RPBE-D3//r2SCAN+rVV10 predicts that PH3 on Si(110) terminated by one H atom per surface Si atom (undissociated, 0.80 molecules/nm²) (remark: not checked against measurements) has a ΔE_ads (negative means binding) of -0.14 eV.
HSE06-D3//r2SCAN+rVV10 gives AlMe2Cl adsorbed on α-cristobalite SiO2(101) with 4.9 Si-H per nm² (undissociated, 0.61 molecules/nm²) (remark: not checked against measurements; counts from the monomer, though the vapour can be largely dimers) a ΔE_ads (negative means binding) of -0.77 eV.